Simulation summary

When GaP$_{3}$N$_{6}$ in P1 is calculated with r2SCAN meta-GGA, the mass density is 3.66 g/cm^3, the energy above the lowest-energy combination of other phases is 41 meV/atom and the E$_{coh}$ per atom is 4.61 eV/atom.
We ran r2SCANh on Pb$_{4}$La$_{4}$Ti$_{7}$O$_{24}$ in P-43m and found that its magnetic moment per atom is 0.00 μ_B/atom.
When Cs$_{3}$MnO$_{3}$ in P2$_{1}$/c is calculated with r2SCAN+U, the formation energy from the elements is -1.64 eV/atom.
We ran r2SCAN meta-GGA on Ca$_{4}$ZrTi$_{3}$Si$_{4}$O$_{20}$ in P-1 and found that its high-frequency dielectric constant ε$_{∞}$ (r2SCAN) is 3.89.